Calculated properties

We ran r2SCAN+rVV10 on the etch step (*Ge)(*GeH)2GeH + CF2(g) → (*Ge)(*GeH)GeH-CF2-*GeH (CF2 inserting into the Ge-Ge chain bond) on Ge(110), with one H on each top Ge atom (1.36 nm² cell) and found that its out-of-plane dipole change per cell at the transition state (relative to the surface before reaction, positive outwards) is -0.02 e Å, its Hirshfeld partial charge on the reacting carbon in the transition state is 0.11 e and its change in outward dipole moment per cell from the initial surface to the adsorbed products is -0.25 e Å.